First-principles data

| formula | space group | case | theory | calculated Eg [eV] |
|---|---|---|---|---|
| YAl3N4 | P-43m | - | rVV10 | 2.27 |
| Cd2Ga2O5 | P-3m1 | - | LDA+SOC | 0.65 |
| ordered Sc0.75Al0.25N | P-6m2 | - | HSE06 | 2.22 |
| Cd2SnGeO6 | R3 | under an applied pressure of 4 GPa | B3LYP | 2.81 |